Calculated properties

According to r²SCAN+rVV10, a shorted capacitor of polar (Pca21) Hf0.5Zr0.5O2 (111) between Ru(0001) electrodes (6 cation planes thick, ordered alloy, hcp Ru strained to fit the film, abrupt single-domain model, polarization counted from cubic fluorite, with Sc in place of all the outermost cations and 1/2 O removed for each outermost cation at its top interface, polarized toward the top interface) (remark: not checked against measurements) has a shift of the top interface's electron barrier from the stoichiometric interface's of 0.10 eV. At the PBEsol on r²SCAN+rVV10 geometries level, a shorted capacitor of polar (Pca21) Hf0.5Zr0.5O2 (001) between O-ended IrO2(100) electrodes (8 cation planes thick, ordered alloy, rutile IrO2 strained to fit the film, abrupt single-domain model, polarization counted from cubic fluorite, with 1 O removed for each outermost cation at its top interface, polarized away from the top interface) (remark: not checked against measurements; an electrode reconstructed; the reference film became distorted at an interface) shows a shift of the top interface's electron barrier from the stoichiometric interface's of -1.07 eV. At the PBEsol on r²SCAN+rVV10 geometries level, a shorted capacitor of polar (Pca21) Hf0.5Zr0.5O2 (001) between Ti-ended TiN(111) electrodes (8 cation planes thick, ordered alloy, rock-salt TiN strained to fit the film, abrupt single-domain model, polarization counted from cubic fluorite, with Y in place of all the outermost cations and 1/2 O removed for each outermost cation at its top interface, polarized away from the top interface) (remark: not checked against measurements; the film became distorted at an interface; the reference film became distorted at an interface) shows a shift of the top interface's electron barrier from the stoichiometric interface's of 0.83 eV. At the r²SCAN+rVV10 level, (001)-oriented polar orthorhombic Hf0.5Zr0.5O2 (space group Pca2_1) between short-circuited (110)-oriented molybdenum electrodes (8 cation planes thick, ordered alloy, bcc Mo strained to fit the film, single domain, polarization counted from cubic fluorite, with In in place of all the outermost cations and 1/2 O removed for each outermost cation at its top interface, polarized away from the top interface) (remark: not checked against measurements; an interface reacted) shows a shift of the top interface's electron barrier from the stoichiometric interface's of 1.75 eV. At the PBEsol on r²SCAN+rVV10 geometries level, a short-circuited Pt(111)/Hf0.5Zr0.5O2(111)/Pt(111) capacitor with the film in the ferroelectric Pca2_1 phase (6 cation planes thick, ordered alloy, fcc Pt strained to fit the film, abrupt single-domain model, polarization counted from cubic fluorite, with La in place of all the outermost cations and 1/2 O removed for each outermost cation at its top interface, polarized away from the top interface) (remark: not checked against measurements; an electrode reconstructed in the reference capacitor) shows a shift of the top interface's electron barrier from the stoichiometric interface's of 0.92 eV. According to r²SCAN+rVV10, (001)-oriented polar orthorhombic ZrO2 (space group Pca2_1) between short-circuited (110)-oriented tungsten electrodes (8 cation planes thick, bcc W strained to fit the film, abrupt single-domain model, polarization counted from cubic fluorite, with 1/2 N added for each outermost cation at its top interface, polarized away from the top interface) (remark: not checked against measurements) has a shift of the top interface's electron barrier from the stoichiometric interface's of -0.10 eV. According to r²SCAN+rVV10, a shorted MIM capacitor with a wurtzite AlN(0001) dielectric and Pt(111) electrodes (8 cation planes thick, fcc Pt strained to fit the film, single domain, with 1/3 F added for each outermost cation at its top interface, polarized away from the top interface) (remark: not checked against measurements; an interface reacted; an electrode reconstructed in the reference capacitor) has a shift of the top interface's electron barrier from the stoichiometric interface's of -0.43 eV. At the RPBE on r²SCAN+rVV10 geometries level, (001)-oriented polar orthorhombic Hf0.5Zr0.5O2 (space group Pca2_1) between short-circuited (110)-oriented tungsten electrodes (8-cation-plane ordered film, bcc W strained to the film lattice, abrupt single-domain model, cubic fluorite as the zero of polarization, at the top interface every outermost cation replaced by Ta and 1/2 O added for each, P directed away from the top interface) (remark: not checked against measurements) shows a shift of the top interface's electron barrier from the stoichiometric interface's of 0.43 eV. At the LDA on r²SCAN+rVV10 geometries level, tetragonal (P4mm) PbTiO3(001) sandwiched between RuO2-terminated SrRuO3(001) electrodes under short-circuit conditions (17 cation planes thick, ending in PbO, cubic perovskite SrRuO3 strained to fit the film, abrupt single-domain model, with La in place of all the outermost cations at its top interface, polarized away from the top interface, reached by spontaneous reversal from the opposite polarity) (remark: not checked against measurements; sensitive to spin; carriers spilled into the film in r2SCAN+rVV10, so barriers and fields reflect a pinned band edge, not the interface; a band edge is near the Fermi level in r2SCAN+rVV10, so carriers may spill into the film in the reference capacitor) shows a shift of the top interface's electron barrier from the stoichiometric interface's (with the stoichiometric capacitor polarized the opposite way) of 0.62 eV. According to LDA on r²SCAN+rVV10 geometries, a shorted MIM capacitor with a wurtzite Al0.67Sc0.33N(0001) dielectric and Mo(110) electrodes (8 cation planes thick, ordered alloy with zigzag chains of the rarer cation, bcc Mo strained to fit the film, abrupt single-domain model, with Sc in place of all the outermost cations at its top interface, polarized away from the top interface) (remark: not checked against measurements; carriers spilled into the film in r2SCAN+rVV10, so barriers and fields reflect a pinned band edge, not the interface) has a shift of the top interface's electron barrier from the stoichiometric interface's of -1.25 eV. According to PBEsol on r²SCAN+rVV10 geometries, tetragonal (P4mm) BaTiO3(001) sandwiched between short-circuited Pt(001) electrodes (thickness 17 cation planes, TiO2 ends, fcc Pt electrodes strained to the ferroelectric, ideal sharp monodomain model, complete Al replacement of the top interface's outermost cations, P pointing toward the top interface) (remark: not checked against measurements; carriers spilled into the film in r2SCAN+rVV10, so barriers and fields reflect a pinned band edge, not the interface; carriers spilled into the film in r2SCAN+rVV10, so barriers and fields reflect a pinned band edge, not the interface in the reference capacitor) has a shift of the top interface's electron barrier from the stoichiometric interface's of 0.04 eV. At the RPBE on r²SCAN+rVV10 geometries level, (001)-oriented polar orthorhombic ZrO2 (space group Pca2_1) between short-circuited (110)-oriented molybdenum electrodes (8 cation planes thick, bcc Mo strained to fit the film, abrupt single-domain model, polarization counted from cubic fluorite, with 1/2 O added for each outermost cation at its top interface, polarized toward the top interface) (remark: not checked against measurements) shows a shift of the top interface's electron barrier from the stoichiometric interface's of -0.01 eV.